Computed values

compound  case  theory  remark  relative energy ΔE referenced to 0.5 perovskite BaZrO3 and 0.5 perovskite BaSnO3 [meV per formula unit]
perovskite BaZrO3 with 4 Zr replaced by Sn in a supercell of 8 formula units  one special quasirandom structure, stress-free  HSE06 on r2SCAN+rVV10 geometries  not checked against measurements  -62.9